DFT results

Sc5Co4Ni (P4/mmm), +2.4% uniaxial strain along [100]; r2SCAN; V/N 15.7 Å³ per atom
CaFeOTe (P21/m); r2SCAN; V/N 20.4 Å³ per atom